Formula; Space group; System; Method; Remark; Surface energy per unit area [J/m2]
CuPdS2; P42/mmc; (100) surface; r2SCAN meta-GGA; -; 0.60
Hf2Zr2O; P4/mmm; (100) surface; r2SCAN meta-GGA; -; 1.66
intermetallic ThPb3; Pm-3m; (221) surface plane; r2SCAN meta-GGA; -; 0.60
In2ThSe3 (indium thorium selenide); P2_1/m; (10-2) surface plane; r2SCAN+rVV10; -; 0.15
Pd5InP (palladium indium phosphide); P4/mmm; (101) surface plane; r2SCAN meta-GGA; -; 1.47
intermetallic PaOs; Pm-3m; (211) surface plane; r2SCAN meta-GGA; -; 1.07
Mn3Ni12As; Im-3m; (100) surface; r2SCAN meta-GGA; -; 2.29
intermetallic Y15ScAu16; Fm-3m; (111) surface plane; r2SCAN meta-GGA; -; 1.16
L10 FePd; P4/mmm; (110) surface plane; r2SCAN meta-GGA; -; 1.95
rocksaline MgMoN2; -; (0001) surface plane; r2SCAN meta-GGA; -; 2.73
Sr15Co8SnNb8O48; C2; (100) surface plane, nonmagnetic calculation; r2SCAN+U; may be polar; 1.65
Y4TiN5 (yttrium titanium nitride); I4/mmm; (110) surface plane; r2SCAN meta-GGA; -; 0.89
CsSrBr3 (cesium strontium bromide); Pnma; (121) surface plane; r2SCAN+rVV10; -; 0.32
Ba3ZnO4 (barium zinc oxide); R-3c; (10-14) surface plane; r2SCAN meta-GGA; -; 0.66
HfCuGe2 (hafnium copper germanide); P4/nmm; (001) surface plane; r2SCAN meta-GGA; -; 1.78
intermetallic Zr4PtAl; I422; (100) surface plane; r2SCAN meta-GGA; -; 1.94